DFT results

| compound | space group | theory | magnetic moment [μB/atom] |
|---|---|---|---|
| hexagonal Y2LaN3 | P6_1, #169 | r2SCAN | 0.00 |
| Zr3C2Sb | P63/mmc | r2SCAN | 0.00 |